Computed values

Formula, Symmetry, System, Method, Remark, Surface energy γ [J m-2]
RuRh3Co2, P3m1, "(11-20) surface, 6.6 Å film", GGA-PBEsol, -, 2.95
Ge₉C, No. 8, "(0 1 0) surface plane, thickness t = 5.8 Å", HSE03, doubtful: it includes the strain energy of another functional's geometry, 1.00
PtAu₃, No. 187, "(11-20) surface plane, thickness t = 4.2 Å", HSE06, doubtful: it includes the strain energy of another functional's geometry, 1.28
BaVF₆, No. 166, "(11-20) surface plane, thickness t = 3.7 Å", HISS, doubtful: it includes the strain energy of another functional's geometry, 0.24
BaAgSF, No. 129, "(1 0 0) surface plane, thickness t = 12.6 Å", AM05, doubtful: it includes the strain energy of another functional's geometry, 0.63
BaZnGe, P63/mmc, "(11-20) surface, 6.6 Å film", GGA-PBEsol, -, 0.86
Zn₆S₅Te, No. 5, "(1 0 0) surface plane, thickness t = 17.4 Å", HSE06, -, 0.45
MgMnP, P4/nmm, "(100) surface, 5.6 Å film", HSE06, doubtful: it includes the strain energy of another functional's geometry, 0.79
Ti₃Co₂Al₃, No. 189, "(10-10) surface plane, thickness t = 11.6 Å", r²SCAN, -, 2.56
Rh8Sn, I4/mmm, "(001) surface, 5.8 Å film", HSE06, doubtful: it includes the strain energy of another functional's geometry, 2.29
RhAl₂, No. 189, "(10-10) surface plane, thickness t = 18.4 Å", r2SCAN+SOC, -, 1.86
CoPdAu₂Sn₄, No. 12, "(0 1 0) surface plane, thickness t = 8.3 Å", GGA-PBEsol, -, 1.09
CuGaSn, No. 166, "(10-11) surface plane, thickness t = 11.0 Å", HSE06, doubtful: it includes the strain energy of another functional's geometry, 0.77
Cu3Au-type TiIr₃, -, "(1 1 1) surface plane, thickness t = 4.4 Å", PET-MAD-S 1.6 (machine-learned potential), -, 2.73
CdZn2STe2, P3m1, "(11-20) surface, 8.5 Å film", HSE12, doubtful: it includes the strain energy of another functional's geometry, 0.30
WIr2Al8, Immm, "(001) surface, 5.5 Å film", r²SCAN, -, 2.02
WP₄, No. 15, "(0 0 1) surface plane, thickness t = 8.1 Å", GGA-PBEsol, -, 1.21
InGa₄As₂Sb₃, No. 160, "(11-20) surface plane, thickness t = 6.4 Å", PET-MAD-S 1.6 (machine-learned potential), -, 0.59
ScAgTe₂, No. 160, "(11-20) surface plane, thickness t = 8.4 Å", GGA-PBEsol, -, 0.39
Ni2Cu2Al3, R3m, "(11-20) surface, 4.0 Å film", PET-OMat-S (machine-learned potential), -, 1.46
In₅As₂Sb₃, No. 44, "(0 1 0) surface plane, thickness t = 11.2 Å", HISS, doubtful: it includes the strain energy of another functional's geometry, 0.48
NiV₂O₆, No. 15, "(0 0 1) surface plane, thickness t = 8.0 Å", r2SCAN+rVV10, doubtful: it includes the strain energy of another functional's geometry, 1.05
HfO₂, No. 60, "(1 0 0) surface plane, thickness t = 9.8 Å", r²SCAN, -, 2.05
Ir5CuAl4, P4/mmm, "(110) surface, 8.4 Å film", SevenNet-0 (machine-learned potential), -, 1.84